First-principles data

Li4Sc5Po6Te4 (P-3m1), element: Li by r²SCAN+rVV10 => average binding energy of interstitial Li 2.28 eV atom⁻¹, average open-circuit voltage (OCV) for Li insertion 2.28 V, relative volume change on filling with lithium 1.9 %, lithium uptake in atoms per formula unit 1